First-principles data

Calculations on CoFe3B4 (#44) with MACE-MPA-0 (machine-learned potential) yield a softest optical mode frequency at q = 0 (negative if unstable) of 183.7 cm⁻¹. Calculations on TaSi4C5 (#156) with GFN1-xTB (tight binding) yield a softest optical mode frequency at q = 0 (negative if unstable) of 70.19 cm⁻¹. Calculations on ordered Al0.75In0.25P (#215) (under biaxial strain of +1% in the (001) plane) with DFT (PBEsol) yield a softest optical mode frequency at q = 0 (negative if unstable) of 91.95 cm⁻¹. Calculations on Ga2Fe (#123) (at the lattice parameters of FeSi2) with MACE-MPA-0 (machine-learned potential) yield a softest optical mode frequency at q = 0 (negative if unstable) of 146.8 cm⁻¹. With DFT (PBEsol), we obtain for SiC (P3m1) (+2.25% shear strain between [0001] and [1-100]) a softest optical mode frequency at q = 0 (negative if unstable) of 161.1 cm⁻¹, a relative permittivity ε_r (electronic contribution, averaged over directions) of 7.167 and a polarization-averaged long-wavelength refractive index of 2.677. In experiments on unstrained SiC (3C, F-43m), the electronic permittivity is 6.52 (300 K). In experiments on unstrained SiC (trigonal), the refractive index is 2.654 (293 K). Calculations on cubic TaKO3 (under biaxial strain of -2% in the (001) plane) with DFT (r2SCAN) yield a softest optical mode frequency at q = 0 (negative if unstable) of -140.2 cm⁻¹. Calculations on AlScAg2O4 (#164) with DFT (r2SCAN) yield a softest optical mode frequency at q = 0 (negative if unstable) of 38.92 cm⁻¹. With SevenNet-l3i5 (machine-learned potential), we obtain for CoPd2NiAl4 (I4mm) a softest optical mode frequency at q = 0 (negative if unstable) of 73.14 cm⁻¹.